Q: What does r2SCAN+rVV10 give for a (11-22)-oriented surface of zinc sulfide (ZnS) (P63mc)?
A: The surface energy is 0.79 J/m².